DFT results

| crystal | space group | functional | result |
|---|---|---|---|
| Zr<sub>8</sub>Mo<sub>4</sub>O<sub>15</sub>(O<sub>2</sub>)(PO<sub>4</sub>)<sub>8</sub> | P1 | r²SCAN+U | mean atomic volume 15.6 Å³/atom |
| (C<sub>4</sub>N<sub>2</sub>Cl<sub>4</sub>)(Cl<sub>2</sub>) | C2/m | r²SCAN+D4 | heat of formation -0.05 eV atom⁻¹ |